Computed values

BaCCl2N2Yb (Cm) by r2SCAN with spin–orbit coupling -> valence spin splitting 14 meV, conduction spin splitting 0.00 meV